BeP2 (space group P21/c), +1% biaxial strain in the (010) plane
functional: HSE06 hybrid DFT
a-axis lattice constant: 8.255 angstrom
b lattice parameter: 6.827 angstrom
lattice constant c: 7.119 angstrom
ρ_calc: 2.406 g/cm3
average nearest-neighbor distance ⟨d_NN⟩: 2.155 angstrom
shortest bond length from Be to its first coordination sphere: 2.138 angstrom
measured: unstrained BeP2 (phase not stated): density = 2.49 g/cm³

tetragonal La₂MnIr₃As₄ (space group P4̄m2)
functional: r2SCAN meta-GGA
spin polarization near the Fermi level: 12.53 %
maximum local spin moment: 3.875 μ_B

orthorhombic AgCrF₅ (space group Immm), spins ferromagnetic
functional: GGA-PBEsol
formation energy: -2.0 eV per atom

monoclinic Ca₃TaO₆ (space group C2/m), +4.5% biaxial strain in the (100) plane, other dimensions held
functional: r2SCAN meta-GGA
electronic density of states near the Fermi level (within about 0.2 eV): 0.916 states/eV per atom
strain-induced change in total energy: 44.59 meV/atom
average in-plane normal stress (+ tensile, − compressive): 10.73 GPa